| Formula | Symmetry | System | Theory | Remark | Result |
|---|---|---|---|---|---|
| Mo2Si3C5 | R3m | -1% uniaxial strain along [0001] | vdW-DF3-opt1 | - | average DOS within approximately ±0.2 eV of the Fermi level 0.340 states/eV per atom; energy difference ΔE with respect to the unstrained lattice 1.540 meV atom⁻¹; tension-positive uniaxial stress -4.178 GPa |
| ZnPdNiIn | F-43m | - | r2SCAN | - | average DOS within approximately ±0.2 eV of the Fermi level 0.445 states/eV per atom; average electron speed at the Fermi level 7.858 10⁵ m/s; direction-averaged Drude plasma frequency 7.303 eV; bulk resistivity × MFP, directional mean 7.781 10⁻¹⁶ Ω m² |
| LiPtH | #123 | - | HSE06 | - | average DOS within approximately ±0.2 eV of the Fermi level 0.124 states/eV per atom; isotropic shear modulus μ (Hill approximation) 54.39 GPa; VRH Young's modulus 140.1 GPa; C11 361.4 GPa; C12 94.31 GPa; C13 35.23 GPa |
| ScIrNiIn | #216 | - | LDA | - | average DOS within approximately ±0.2 eV of the Fermi level 0.578 states/eV per atom; average electron speed at the Fermi level 4.842 10⁵ m/s |
| Ta2Se5 | #65 | - | HSE06 | - | average DOS within approximately ±0.2 eV of the Fermi level 0.489 states/eV per atom |
| W2CGe | #160 | - | PBEsol | - | average DOS within approximately ±0.2 eV of the Fermi level 0.524 states/eV per atom; average electron speed at the Fermi level 5.217 10⁵ m/s; isotropic shear modulus μ (Hill approximation) 72.90 GPa; VRH Young's modulus 199.1 GPa; C11 334.8 GPa; C12 175.7 GPa |
| L12 FeCu3 | - | - | EV93 | not the ground state | average DOS within approximately ±0.2 eV of the Fermi level 1.365 states/eV per atom; average electron speed at the Fermi level 1.823 10⁵ m/s; DOS spin polarization near EF -82.65 %; largest atomic spin magnetic moment 2.691 μ_B |
| WRu3 | #194 | - | MS0 | - | average DOS within approximately ±0.2 eV of the Fermi level 1.012 states/eV per atom |
| HfCuGaAl | #47 | - | HSE06 | - | average DOS within approximately ±0.2 eV of the Fermi level 0.244 states/eV per atom; average electron speed at the Fermi level 8.389 10⁵ m/s; isotropic shear modulus μ (Hill approximation) 75.74 GPa; VRH Young's modulus 187.5 GPa; Poisson's ratio from the Hill-averaged bulk and shear moduli 0.238; isotropic aggregate VP 5.007 km/s |
| Mg2GaSn | I4/mmm | on the lattice of Mg2AlSn | r2SCAN | - | average DOS within approximately ±0.2 eV of the Fermi level 0.371 states/eV per atom; average electron speed at the Fermi level 13.38 10⁵ m/s; direction-averaged Drude plasma frequency 9.487 eV; Drude ħω_p (ab-plane component) 10.05 eV; c-axis unscreened plasma energy 8.257 eV; bulk resistivity × MFP, directional mean 7.926 10⁻¹⁶ Ω m² |
| TaTiZnGa | #119 | on the lattice of ZrTiZnGa | LDA (VWN) | - | average DOS within approximately ±0.2 eV of the Fermi level 0.642 states/eV per atom; average electron speed at the Fermi level 3.915 10⁵ m/s |
| HfMoS3Te | #156 | - | r²SCAN+D3(BJ) | doubtful: two programs disagree under rVV10 | average DOS within approximately ±0.2 eV of the Fermi level 0.510 states/eV per atom |